At the rev-vdW-DF2 level, the band of the wag of NH2 bonded to Hf and Si (the 3rd highest in wavenumber of 3 such; one mode per cell) at the reacting site before the step N-H* + N-HfCl3* → (N)2HfCl2* + HCl (earlier: HfCl4 binds at N-H and loses Cl as HCl) on β-Si₃N₄(0001) with 6.0 NH₂/nm² and 6.0 NH/nm² (1.5 nm² surface cell) (remark: such values missed their lab check in r2SCAN+rVV10; less sure, as it couples to atoms that were held) shows a harmonic normal-mode frequency of 721 1/cm.
According to ωB97M-V//ωB97X-D3(BJ), the gas-phase ion-pair formation e⁻ + Ti(NMe2)2(OH) → Ti(NMe2)(OH)⁻ + NMe2⁺ (rearranged) + e⁻ (remark: not checked against measurements) has a thermodynamic threshold (T = 0 K) of 8.84 eV.
According to r²SCAN, interstitial C at the Σ9 (221)[1-10] symmetric tilt grain boundary in fluorite CoSi2 (1 solute atom per 1.27 nm²) (remark: not checked against measurements; it's nearly two separate defects in one place; on the faces it's nearly two separate defects) has a free-surface segregation energy from its most stable form, which pushes one Co off its site into an interstice, in bulk CoSi2 (negative if bound) (solute left where the cleavage finds it) of -0.17 eV.
At the r²SCAN level, As on O's site in monoclinic HfO2 (P21/c) (threefold O site, charge +1, As relaxed off the site, like an interstitial beside a vacancy) shows a minimum principal value of the onsite force-constant tensor Φii of the arsenic atom of 9.3 eV/Å², a middle eigenvalue of the on-site force-constant matrix of As of 12.6 eV/Å² and an on-site force constant of As along the stiffest direction of 25.7 eV/Å².
At the rev-vdW-DF2 level, the band of the rock of CH2 bonded to C and Zn (mixed with the rock of CH3 bonded to C; one mode per cell) at the reacting site after the step Hf-O-H* + ZnEt2 → Hf-O-ZnEt* + C2H6 (earlier: HfCl4 binds at O-H and loses Cl as HCl, then H2O replaces the grafted group's Cl with OH, releasing HCl (three times)) on low-cristobalite SiO₂(101) (single-silanol coverage: 4.9 nm⁻²) (1.6 nm² surface cell) (remark: such values missed their lab check in r2SCAN+rVV10; the product may have lower forms) shows a harmonic normal-mode frequency of 635 1/cm.
At the r2SCAN on r2SCAN+rVV10 geometries level, a C atom (in a molecule with no bond to the surface; bonded to 2 C and S) of intact adsorbed PhSH on surface-hydroxylated (0001) α-Al₂O₃ (areal density of bridging OH = 15.3 nm⁻²) (surface coverage 0.73 nm⁻²) shows a Q_Bader of C (ground state) of -0.21 e, a Bader atomic charge q(C) in the core-hole final state, hole charge counted of -1.24 e and a screening electrons gained by the adsorbate with the core hole (Bader count, which overstates charge transfer) of 0.09.
At the rev-vdW-DF2 level, dissociation of adsorbed CH₃CHCH into CH₂CHCH* and H* on Al-terminated NiAl(100) (remark: not checked against measurements) shows a ΔrE for separately adsorbed species of -0.44 eV.
At the PBE0-D3(BJ)//ωB97X-D3(BJ) level, the gas-phase ion-pair formation e⁻ + NbF5(NCMe) → NbF4(NCMe)⁺ + F⁻ + e⁻ (NCMe: acetonitrile) (remark: not checked against measurements) shows a thermodynamic threshold (T = 0 K) of 8.74 eV.
At the ωB97M-V/SMD//B3LYP-D4 with 12 explicit outer waters level, complex formation in water (HPO₄²⁻ + [V(H₂O)₆]³⁺ ⇌ [V(H₂PO₄)(OH)(H₂O)₄]⁺ + H₂O) (ligand, in any protonation state: phosphate) (remark: this method missed its lab check; the method's mean absolute error on like measurements is 2.5 log units) shows a log₁₀ K_bind (25 °C) of 5.2 and a ΔG°_rxn(25 °C) of -29.4 kJ mol⁻¹.
According to harmonic transition-state theory on RPBE//rev-vdW-DF2, the surface step SiH₄* + F* → SiH₃* + HF* on Si-terminated tetragonal MoSi₂(112) with 16.9 F per nm² already adsorbed (supercell area of 1.24 nm²) (remark: the surface itself rearranges; the layer has a lower arrangement that the search missed; the layer rearranges into a lower form than its reference; may include a further rebuilding of the surface; the barrier may be too low, as DFT didn't follow the whole path) has a base-10 logarithm of the per-site forward rate constant in s⁻¹ at 200 °C and unit coverages of -14.4, a base-10 logarithm of the per-site forward rate constant in s⁻¹ at 300 °C and unit coverages of -9.6 and a base-10 logarithm of the per-site forward rate constant in s⁻¹ at 400 °C and unit coverages of -6.3.
At the rev-vdW-DF2 level, an interstitial carbon impurity just beneath the (111) face of molybdenum (1.9 × 10¹⁴ C atoms/cm², most stable position in the 2.15–4.3 Å depth range) shows a maximum host-atom displacement Δr_max of 0.50 Å and a strain energy in the host matrix of 1.55 eV.
At the rev-vdW-DF2 level, the reaction Ru(PhEt)(chd)* + O* → Ru(chd)* + cyclo[C(CH2CH3)CH(O)CHCHCHCH]* on Ru(10-15) precovered with 5.9 O per nm² (1.69 nm² cell, PhEt: ethylbenzene, chd: 1,3-cyclohexadiene) (remark: this method missed its lab check on clean surfaces' barriers; a bond is so stretched that an adsorbate may be little more than its pieces; the layer rearranges into a higher form than its reference, and a lower one may exist; the search may have missed a lower arrangement of the layer; the barrier may be too low, as DFT didn't follow the whole path; only an estimate, as no saddle converged) shows an activation energy relative to the separately adsorbed reactants of 1.46 eV.
According to transition-state theory with Eckart tunneling on r2SCAN-D4//ωB97X-D3(BJ), the gas-phase ligand exchange Pt(CH3)2(cod) + GeH4 → PtH(CH3)(cod) + GeH3CH3 (cod: 1,5-cyclooctadiene) (remark: not checked against measurements) has a log10 k at 100 °C (high-pressure limit, k in cm³ molecule⁻¹ s⁻¹) of -31.4, a log10 k at 200 °C (high-pressure limit, k in cm³ molecule⁻¹ s⁻¹) of -27.8, a log10 k at 300 °C (high-pressure limit, k in cm³ molecule⁻¹ s⁻¹) of -25.4 and a log10 k at 400 °C (high-pressure limit, k in cm³ molecule⁻¹ s⁻¹) of -23.7.
According to r2SCAN with semicore states, an O atom (bonded to 1 Ga and 2 Zn at 1.80 to 1.91 Å) in amorphous Ga-Zn oxide (Ga:Zn = 1:5) (defect-free, quenched sample 3) (remark: such values missed their lab check; a learned potential made the glass; the sign means little, as η is near 1) has a ¹⁷O quadrupolar coupling constant C_Q of -4.44 MHz.
At the DD-r2SCAN level, a silver-on-aluminum substitution (Ag_Al) in wurtzite AlN (#186) (total spin moment of 3 μB in the +1 charge state and 2 μB in the 0 charge state) (remark: such barriers missed their lab check, and real ones can be far lower) shows a classical barrier for hole capture at charge state 0 (configuration-coordinate diagram) of 0.56 eV and a Marcus barrier for hole capture in charge state 0 of 0.50 eV.
According to r²SCAN, a free-standing (110) nanofilm (thickness 2.39 nm) of ScAl (#221) (number of atomic layers: 10, T: 300 K, transport axis: [1-10]) (remark: not checked against measurements) has a width-normalized ballistic conductance of 11.5 G₀/nm, a conductance per unit cross-section in the ballistic limit of 0.374 ×10¹⁵ S/m², a Sharvin conductance per unit area relative to the bulk value of 0.966 and a bulk-normalized conductivity (CRTA, same τ as bulk) of 0.787.
According to ωB97M-V/SMD//B3LYP-D4, the intermediate in the aqueous cleavage of the Si-O bond of Si(CH3)2-O in the ring Si(CH3)2O(SiH2O)3 (a cluster model of a low-k organosilicate) by HF2⁻ (3 further explicit waters, etchant at 1 mol/L, associative path; at this point: adduct) has a bond order (Wiberg) of the Si–O linkage to the departing fragment of 0.54, an IAO atomic charge at the Si centre of 1.68 e, an IAO charge q(O) of the leaving atom of -1.03 e and a Si-F Wiberg bond order (new bond) of 0.30.
At the r2SCAN on HSE06 geometries level, a nickel-on-germanium substitution (Ni_Ge) in rutile GeO₂ (charge -1, spin 1/2, about D2h symmetry, nucleus: Ge with 6 O at 1.85 to 1.92 Å, 2.84 Å from the atom with the most spin, mean of 2 alike) (remark: the isotropic part lacks core polarization) shows a ⁷³Ge Fermi contact hyperfine interaction of 0.42 MHz and a uniaxial part (A∥ − A_iso)/2 of the Ge-73 hyperfine tensor of -0.13 MHz.
According to HSE, a Ge atom (bonded to 1 O at 1.76 Å and 3 Ge at 2.52 to 2.67 Å; 1.4 Å from the defect's centre; 1.4 Å into the Ge from the interface) at an O vacancy (charge 0; 0.9 Å into the Ge from the interface) in a stack of GeO2 on Ge(001) (remark: one small model of the interface) has a ground-state intrinsic atomic orbital charge q_IAO of Ge of 0.50 e.
At the level of a mean-field microkinetic model on optB88-vdW//rev-vdW-DF2 (worse than guessing on published processes), Ir growth on Ir(100) by thermal ALD with alternating Ir(C2H4)2Cp and O₂ pulses (doses: 10 Pa for 2 s then 100 Pa for 10 s, with 5 s purges) (remark: this model missed its lab check; the model has no sink for the precursor's carbon, so any that stays limits growth; self-limited growth) shows a net growth per cycle (GPC) of Ir at 100 °C of 2.0 atoms/nm², a net growth per cycle (GPC) of Ir at 200 °C of 2.5 atoms/nm² and a net growth per cycle (GPC) of Ir at 300 °C of 2.4 atoms/nm².
According to DD-PBE0 on HSE06 geometries, the germanium-chlorine pair (Ge_Zr–Cl_O) in monoclinic ZrO₂ (#14) (charge 0, spin 1/2, on the O site with 3 Zr at a mean 2.09 Å, about C1 symmetry, nucleus: Ge with 4 O at 1.82 to 2.16 Å and 1 Cl at 2.43 Å, part of the defect and with the most spin) (remark: this charge is never the stable one; the isotropic part lacks core polarization) has a ⁷³Ge Fermi contact hyperfine interaction of -1115 MHz and a uniaxial part (A∥ − A_iso)/2 of the Ge-73 hyperfine tensor of -11.3 MHz.
According to LAK on r2SCAN geometries, an O atom (bonded to 1 In, 1 Ga and 1 Zn; 2.98 Å from the defect) at interstitial H (charge -1; as H on metal; nearest metals Ga at 1.6 Å, Zn at 1.8 Å, Ga at 2.8 Å, Ga at 2.9 Å and In at 3.1 Å) in amorphous In-Ga-Zn-O (In:Ga:Zn = 1:4:1) (remark: such values missed their lab check; a learned potential made the glass; usually not the lowest form at this charge; includes a lasting rearrangement of the glass) has a ¹⁷O quadrupolar coupling constant C_Q of -4.54 MHz.
At the harmonic transition-state theory on rev-vdW-DF2 level, the reaction Al(CH3CH(CH2)CH3)(Cp)* → Al(CH3CH(CH2)CH3)* + (Cp)* on Al/Cu-terminated η2-CuAl(001) (axes b < c < a) (remark: this method missed its lab check on barriers) shows a base-10 logarithm of the forward reaction rate constant in s⁻¹ at 200 °C of 11.2, a base-10 logarithm of the forward reaction rate constant in s⁻¹ at 300 °C of 11.2, a base-10 logarithm of the forward reaction rate constant in s⁻¹ at 400 °C of 11.2 and a log10 of the reverse reaction rate per site in s⁻¹ at unit coverages and 300 °C of 7.4.
According to RPBE-D3(0) on r2SCAN+rVV10 geometries, a single NO molecule on freestanding graphene with a pore formed by removing one six-carbon ring and substituting O for the 6 edge atoms (remark: r2SCAN+rVV10 missed its lab check on the few such cases measured; partly strain, at r2SCAN+rVV10's lattice constant) has a saddle-point energy for passage through the sheet, referenced to the gas phase of 0.121 eV and a barrier to pass through the sheet from its deepest physisorption well of 0.275 eV.